DFT results

At the r2SCAN with HSE06 band edges level, interstitial C in B-Ta2O5 (C2/c) (remark: a lower state may be missing; a further charge may be stable) shows a highest stable charge of 4 e and a lowest stable charge of -2 e. At the RPBE level, pseudomorphic Rh/Pt(110) (remark: the same calculation in r2SCAN+rVV10 missed its lab check on wetting) shows an energy per atom to add monolayer 1 from the unstrained bulk metal (negative if it wets) of 0.21 eV, an energy per atom to add monolayer 2 from the unstrained bulk metal of 0.17 eV, an energy per atom to add monolayer 3 from the unstrained bulk metal of 0.03 eV, a change in surface energy from the first monolayer, against the bulk metal of 0.30 J/m², a binding energy per atom of the first monolayer against free atoms (positive if bound) of 4.78 eV and an energy per atom to bury the first monolayer under the substrate's top layer of -0.14 eV.